Calculated properties

PBE gives Al1 B1 N1 P1 in P3m1, #156 (-1% biaxial strain parallel to (0001)) an energy relative to the unstrained structure of 3.241 meV/atom and a mean in-plane stress σ∥ (positive = tensile) of -4.427 GPa. PET-MAD-S 1.6 (machine-learned potential) gives B3 N8 V3 in P-6, #174 (uniaxial [1-100] strain of -4.5%) an energy relative to the unstrained structure of 14.09 meV/atom and an applied uniaxial stress (σ > 0 for tension) of -9.765 GPa. rigid-ion Morse (force field) predicts that the magnesium zinc oxide Mg5ZnO6 in P31m, #157 (strained +0.75% in shear between [11-20] and [0001]) has an energy relative to the unstrained structure of 0.085 meV/atom and a shear stress of 0.305 GPa. GFN1-xTB (tight binding) gives wurtzite GaN (uniaxial [0001] strain of -2%) an energy relative to the unstrained structure of 3.010 meV/atom and an applied uniaxial stress (σ > 0 for tension) of -3.725 GPa. PBE gives TiWO5 in Pmn21 (-0.5% biaxial strain in the (001) plane) an energy relative to the unstrained structure of 0.453 meV/atom and a mean in-plane stress σ∥ (positive = tensile) of -1.114 GPa. PBEsol gives the tantalum niobium oxide TaNbO5 in Pm, #6 (+0.8% biaxial strain parallel to (001)) an energy relative to the unstrained structure of 2.498 meV/atom and a mean in-plane stress σ∥ (positive = tensile) of 3.649 GPa. PBE gives the strontium silicide Sr5Si3 in I4/mcm, #140 (+1% biaxial strain parallel to (001)) an energy relative to the unstrained structure of 1.460 meV/atom and a mean in-plane stress σ∥ (positive = tensile) of 0.612 GPa. WC gives Ni2PCl in P-4m2 (+2% biaxial strain in the (001) plane) an energy relative to the unstrained structure of 4.789 meV/atom and a mean in-plane stress σ∥ (positive = tensile) of 2.344 GPa. MACE-MPA-0 (machine-learned potential) predicts that the lanthanum bismuth aluminum oxide LaBiAl2O6 in I-42m, #121 (+2.4% biaxial strain parallel to (001)) has an energy relative to the unstrained structure of 10.32 meV/atom and a mean in-plane stress σ∥ (positive = tensile) of 5.914 GPa. MACE-MPA-0 (machine-learned potential) predicts that the potassium niobium oxide KNbO3 in Amm2, #38 (strained +1.5% in shear between [100] and [010]) has an energy relative to the unstrained structure of 0.761 meV/atom and a shear stress of 1.181 GPa. PBE predicts that CaZn2 in P6/mmm (-2% biaxial strain in the (0001) plane) (remark: doubtful) has an energy relative to the unstrained structure of 2.645 meV/atom. optB88-vdW predicts that the strontium barium fluoride SrBa2F6 in P-3m1, #164 (strained +3.38% in shear between [0001] and [11-20]) (remark: doubtful: it includes the strain energy of another functional's geometry) has an energy relative to the unstrained structure of 1.929 meV/atom. PBEsol predicts that Ge4ScBi3Te10 in Pm (+1.5% biaxial strain in the (001) plane, other dimensions held) (remark: doubtful) has an energy relative to the unstrained structure of 4.364 meV/atom. PET-MAD-S 1.6 (machine-learned potential) gives TaCoAl10 intermetallic in R-3, #148 (-1.6% biaxial strain parallel to (0001)) an energy relative to the unstrained structure of 4.755 meV/atom and a mean in-plane stress σ∥ (positive = tensile) of -3.324 GPa. PET-MAD-S 1.6 (machine-learned potential) predicts that Bi1 Ca4 O1 P1 in I4mm, #107 (+0.5% biaxial strain parallel to (100)) has an energy relative to the unstrained structure of 0.396 meV/atom and a mean in-plane stress σ∥ (positive = tensile) of 0.525 GPa. PET-OMat-S (machine-learned potential) gives Al3 As1 P2 in Imm2, #44 (uniaxial [001] strain of -1.5%) an energy relative to the unstrained structure of 1.164 meV/atom and an applied uniaxial stress (σ > 0 for tension) of -1.139 GPa.